DFT results

compound	space group	case	functional	remark	result
reaction WSCl(g) + e⁻ → WS⁻(g) + Cl(g)	-	-	PBE0-D3(BJ)//ωB97X-D3(BJ)	not checked against measurements; includes a large, rough spin-orbit shift; a ground state's spin is unsure	0 K thermochemical threshold energy 3.30 eV
Ta	Im3̄m	randomly distributed N interstitials, mean over directions with stationary atoms, 12.0 defects for every 100 sites of the host lattice	PBEsol + Kubo-Greenwood	not checked against measurements	residual (zero-temperature) resistivity 59.9 μΩ cm; residual electrical resistivity normalized by defect concentration 5.0 μΩ cm per % of sites
the aqueous cleavage of the Si-O bond of Si(OH)3-OH by HF with H3PO4	-	3 further explicit waters, etchant at 1 mol/L, its parts already together, associative path	PBE0-D3(BJ)/SMD//B3LYP-D4	this method missed its lab check; in ωB97M-V/SMD it lies below a neighboring minimum, so is no barrier from that side	ΔG of TS2 vs. separated reactants (H transfer, 25 °C) 23.7 kJ/mol
Ga₂Pd₂La	P4/nmm	r2SCAN-optimized geometry	r2SCAN with spin–orbit coupling	a lower, magnetic state may exist	resistivity–mean free path product for transport along a, constant-λ approximation 10.0 ×10⁻¹⁶ Ω m²; product of bulk resistivity and electron mean free path for current along c, with constant mean free path 34.2 ×10⁻¹⁶ Ω m²; ρλ (constant λ, from direction-averaged σ) 13.1 ×10⁻¹⁶ Ω m²
gas-phase dissociative ionization e⁻ + GeH3(iBu) → GeH2(iBu)⁺ + H + 2 e⁻	-	-	B2GP-PLYP-D3(BJ)//ωB97X-D3(BJ)	not checked against measurements	0 K thermochemical threshold energy 10.36 eV
a-HfO₂ with OH coverage of 6.7 nm⁻²	-	C atom (bonded to 3 H and N; one of 8 alike) of intact adsorbed Hf(NMe2)4, θ = 0.84 nm⁻²	r2SCAN ΔSCF on r2SCAN+rVV10 geometries	not checked against measurements; one small patch, and a learned potential made the glass; at best metastable, as a reacted form is lower; a bond of the surface opens	C 1s ΔBE (ref.: C bound to 3 H and 1 N in gaseous Hf[N(CH3)2]4) -0.69 eV; carbon 1s chemical shift (initial-state part, relative to carbon bonded to 3 H and N in TDMAH vapour) 0.06 eV; screening component of ΔEB(C 1s) vs. C bound to 3 H and N in TDMAH vapor -0.75 eV
[WO₂F₂(OH)₂]²⁻ anion in water	-	distorted octahedral structure, 2S + 1 = 1	B3LYP-D4/C-PCM with no outer waters	-	W-F distance 2.077 Å; tungsten–oxo bond distance 1.761 Å; W–OH distance 1.991 Å
a single Mo adatom at a close-packed step of Ir(100)	-	-	transition-state theory on PBEsol with r2SCAN+rVV10's prefactor	the same calculation in r2SCAN+rVV10 missed its lab check on barriers	hopping rate per path for step descent at 25 °C 5.1e-21 s⁻¹; hopping rate per path for step descent at 100 °C 2.1e-14 s⁻¹; hopping rate per path for step descent at 250 °C 7.2e-07 s⁻¹; hopping rate per path for step descent at 400 °C 0.011 s⁻¹
F on Se's site in free-standing monolayer GaSe	-	-	HSE06	-	preferred charge state when the Fermi level lies at the middle of the band gap 1 e; upper end of the range of stable charges 1 e; most negative thermodynamically stable charge -1 e
gaseous NiCl2(CO)	-	-	PBE0-D3(BJ)	a ground state's spin is unsure	E(BS singlet) − E(triplet) 28.7 kJ/mol
gas-phase reaction CoCl2(NCMe) → CoCl2 + MeCN	-	NCMe: acetonitrile	ωB97M(2)//PBE0-D3(BJ)	this method missed its lab check	bond dissociation enthalpy, ΔH_298 79.1 kJ/mol
ZnGaInO₄	P2/m	Ge at an interstitial site, cation-ordered cell, lowest-energy image of the migration path	PBEsol	a rival form or path lies close; not checked against measurements	minimum eigenvalue of the elastic dipole tensor P(q = +2), electron chemical potential at the VBM (positive for a defect that expands the host) 18.6 eV; middle eigenvalue of the elastic dipole tensor, charge state +2, EF at the valence band maximum (positive for lattice expansion) 21.1 eV; largest principal value of the elastic dipole tensor in charge state +2 with the Fermi level at the VBM (positive for lattice expansion) 43.1 eV
Ge–O bond cleavage in Ge(OH)₃-OGe(OH)₃ (a cluster model of GeO₂) by H₃PO₄ in aqueous solution	-	associative pathway, 3 additional explicit waters, etchant concentration 1 mol/L	ωB97M-V/SMD//B3LYP-D4	this method missed its lab check	Gibbs free energy of the reactant complex relative to the separated reactants at 25 °C 6.2 kJ/mol; free energy of the Ge–O bond-forming transition state TS1 relative to the isolated reactants at 25 °C 23.1 kJ/mol; free energy ΔG of the reaction intermediate referenced to infinitely separated reactants (adduct, 25 °C) 18.7 kJ/mol; ΔG(TS2, Ge–O cleavage + H transfer) vs. separated reactants at 25 °C 39.0 kJ/mol; relative free energy of the product complex (PC) at 25 °C, with the sum of the isolated reactants set to zero 20.4 kJ/mol
the gas-phase dissociative ionization e⁻ + AlMe2(AsH3) → AlMe(AsH3) + CH3⁺ + 2 e⁻	-	-	ωB97M-V//ωB97X-D3(BJ)	not checked against measurements	0 K thermochemical threshold energy 11.66 eV
the gas-phase dissociation Mo(C6H6)(CO) → Mo(C6H6) + CO	-	-	ωB97M-V//ωB97X-D3(BJ)	not checked against measurements; far from the other functionals	dissociation energy at 0 K 1.80 eV
two-atom system of uncharged Sn and Cs in free space	-	head-on approach along the lowest potential curve found, at the stated c.m. energy	scalar-relativistic MP2	not checked against measurements	r_min(E = 1000 eV) 0.745 Å; r_min(E = 3000 eV) 0.535 Å